HfZrPtSe6 (Cm, no. 8) / r²SCAN+rVV10 / mean spacing of the layers 6.178 Å
C49 TiSi2 (Cmcm), neutral Ti vacancy, 30-atom cell, Ti-rich / revTPSS (remark: doubtful: it includes the strain energy of another functional's geometry) / formation energy 3.25 eV
Sc3CoIn2 (P4/mmm, no. 123) / r²SCAN / net magnetic moment 0.11 μB per atom
TiSn3S7Se (R3m, no. 160), neutral sulfur self-interstitial, periodic cell with 24 atoms / HSE (remark: doubtful: the cell, or its vacuum, may be too small for this result) / theoretical widest gap near the Fermi level 0.939 eV / theoretical gap between filled and empty levels 0.939 eV
RhPCl2, tellurium on the phosphorus site in a sheet, site fraction 1/9 / HSE (remark: doubtful) / ionization potential 6.17 eV
Ru6Ge2Si (P-62m) / r²SCAN / formation energy -0.07 eV per atom
WFeCo2 (P4/mmm, no. 123), zinc on the iron site, site fraction 1/8 / r²SCAN / lattice constant a 3.557 Å / lattice constant c 3.599 Å / mean distance from the doped site to its 12 nearest neighbours 2.563 Å / change in volume per atom 0.877 %
ordered K1.75Rb0.25PdSSe (P1, no. 1) / HSE / theoretical band gap 2.01 eV
TaMo(1 1 0) surface (I4/mmm, no. 139), d_slab = 14.4 Å / WC (remark: doubtful: it includes the strain energy of another functional's geometry) / surface energy 3.71 J/m²
Hf4AuZnC2 (P-6m2, no. 187), neutral antisite zinc on the hafnium sublattice (site 1 of 2), supercell size: 32 atoms, reference: pure elements / r²SCAN / formation energy 2.92 eV
LaAu, (001)-oriented slab, approximately 9 Å thick / r²SCAN / work function 2.75 eV
Ca3SbBr3 (Pm-3m, no. 221), neutral antisite bromine on the antimony sublattice, supercell size: 28 atoms, reference: pure elements / PET-OMat-S (machine-learned potential) / formation energy 0.65 eV
NaYP2S6 (P-1, no. 2), neutral yttrium vacancy, periodic cell with 40 atoms / HSE / theoretical widest gap near the Fermi level 1.942 eV / theoretical gap between filled and empty levels 0.247 eV / net spin moment of the cell 1 μB / largest spin moment on one atom 0.281 μB
MgLa2Al7 (P-4m2, no. 115), silicon on the aluminum site (site 2 of 5), site fraction 1/28 / r²SCAN / density of states within about 0.4 eV of the Fermi level 0.446 states/eV per atom
Zr2O(0 0 1) surface (P4_2/mnm, no. 136), d_slab = 4.9 Å / r²SCAN+D3(BJ)-ATM / work function 3.32 eV
VMnGaC (P-3m1), neutral N interstitial, 32-atom cell / WC (remark: doubtful) / net spin moment of the cell 17.5 μB